compound, system, theory, volume per cation [Å^3], mean in-plane stress (tensile positive) [GPa]
Gd-doped tetragonal (P42/nmc) Hf0.5Zr0.5O2 with Gd on 6.25% of cation sites and compensating vacancies on 1.56% of O sites, "epitaxial constraint: polar phase (001), biaxial strain -3%, orientation of lowest energy for this phase, 1 SQS, Hf15Zr15Gd2O63", r2SCAN+rVV10, 32.77, -9.7